Computed values

With an independent-particle absorption spectrum (r2SCAN, shifted to HSE06's gap), we obtain for BaSbO3Se (space group R-3) an IPA optical dielectric constant of 3.62, a polarization anisotropy of the absorption onset of 0.43 eV and a theoretical absorption onset relative to the band gap of 0.30 eV.